Computed values

ωB97M-V//ωB97X-D3(BJ) run on gaseous Ta(O)Me2⁻, singlet, anion of: dimethyloxotantalum finished: electronic energy of the triplet relative to the singlet = 0.44 eV
HSE06 on r2SCAN geometries run on amorphous In-Ga-Zn oxide (In:Ga:Zn = 5:1:6), O atom (bonded to 1 In and 3 Zn; to 1 In and 2 Zn without the defect; 3.10 Å from the defect) at an O vacancy (charge 0; the missing O was bonded to 2 In and 2 Zn; nearest metals Zn at 1.7 Å, In at 1.8 Å, In at 2.0 Å, Zn at 2.4 Å and Zn at 3.1 Å) (remark: such values missed their lab check; a learned potential made the glass) finished: quadrupole coupling C_Q of ¹⁷O = 4.13 MHz